Within LAK on r2SCAN geometries, an In atom (bonded to 6 O; 2.49 Å from the defect) at interstitial H (charge +1; as a hydroxyl; nearest metals Ga at 2.5 Å, In at 2.5 Å, In at 2.6 Å, In at 2.6 Å and In at 3.1 Å) in amorphous In-Ga oxide (In:Ga = 3:1) (remark: such values missed their lab check, which had only other elements; a learned potential made the glass) is found to have a quadrupole coupling C_Q of ¹¹⁵In of -264 MHz. Within HSE06 on r2SCAN geometries, an In atom (bonded to 6 O at 2.10 to 2.41 Å) in amorphous InGaZnO_x (In/Ga/Zn molar ratio 10/1/1) (quenched structure 5, no defects) (remark: such values missed their lab check, which had only other elements; a learned potential made the glass) is found to have a quadrupole coupling C_Q of ¹¹⁵In of 239 MHz. Within DFT-r2SCAN, an In atom (bonded to 5 O; 2.48 Å from the defect) at an O vacancy (charge 0; the missing O was bonded to 1 In, 1 Ga and 1 Zn; nearest metals Zn at 1.5 Å, Ga at 1.7 Å, In at 2.5 Å, In at 3.1 Å and Ga at 3.4 Å) in amorphous In-Ga-Zn oxide (In:Ga:Zn = 3:2:1) (remark: such values missed their lab check, which had only other elements; a learned potential made the glass) is found to have a quadrupole coupling C_Q of ¹¹⁵In of 201 MHz and a field-gradient asymmetry η of 0.50. Within HSE06 on r2SCAN geometries, an In atom (with a share of the trapped electrons; neighbours O at 2.15, 2.17, 2.26 and 2.60 Å; nearest metal Zn at 2.61 Å; 3.01 Å from the defect) at interstitial H (charge -1; as a hydroxyl; nearest metals Zn at 2.4 Å, Zn at 2.5 Å, In at 2.7 Å, In at 3.0 Å and Zn at 3.1 Å) in amorphous InGaZnO_x (In/Ga/Zn molar ratio 5/1/3) (remark: such values missed their lab check, which had only other elements; a learned potential made the glass; it may ionize in a larger cell; metals trap two of the electrons, and in HSE06 such forms are almost never as stable as charge +1) is found to have a quadrupole coupling C_Q of ¹¹⁵In of -306 MHz and a field-gradient asymmetry η of 0.37. An In atom (bonded to 6 O; 3.88 Å from the defect) at an O vacancy with one H 3.9 Å away (charge +1; as H on metal; the missing O was bonded to 1 In and 3 Zn; the metals nearest to the vacant site are Zn at 2.0 Å, Zn at 2.1 Å, Zn at 2.4 Å, In at 2.5 Å and In at 3.0 Å) in amorphous InGaZnO_x (In/Ga/Zn molar ratio 3/1/1) was studied in LAK on r2SCAN geometries (remark: such values missed their lab check, which had only other elements; a learned potential made the glass; the sign means little, as η is near 1), where its quadrupole coupling C_Q of ¹¹⁵In equals -179 MHz. An In atom (bonded to 6 O at 2.00 to 2.48 Å) in indium zinc oxide (amorphous, 1 In per 2 Zn) (quenched structure 6, no defects) was studied in HSE06 on r2SCAN geometries (remark: such values missed their lab check, which had only other elements; a learned potential made the glass), where its quadrupole coupling C_Q of ¹¹⁵In equals -359 MHz. An In atom (bonded to 5 O; 2.53 Å from the defect) at an O vacancy (charge +2; the missing O was bonded to 2 Ga and 1 Zn; nearest metals Zn at 2.2 Å, In at 2.5 Å, Ga at 2.7 Å, Ga at 3.0 Å and Zn at 3.2 Å) in amorphous InGaZnO_x (In/Ga/Zn molar ratio 2/3/1) was studied in DFT-r2SCAN (remark: such values missed their lab check, which had only other elements; a learned potential made the glass; the sign means little, as η is near 1), where its quadrupole coupling C_Q of ¹¹⁵In equals -259 MHz and its field-gradient asymmetry η equals 0.91. An In atom (bonded to 5 O; 2.52 Å from the defect) at an O vacancy holding two H (charge +2; as one H on metal and a hydroxyl; the missing O was bonded to 2 In and 1 Zn; nearest metals Zn at 1.8 Å, In at 2.2 Å, In at 2.5 Å, In at 3.4 Å and In at 3.4 Å) in indium zinc oxide (amorphous, 5 In per 1 Zn) was studied in HSE06 on r2SCAN geometries (remark: such values missed their lab check, which had only other elements; a learned potential made the glass), where its quadrupole coupling C_Q of ¹¹⁵In equals -275 MHz.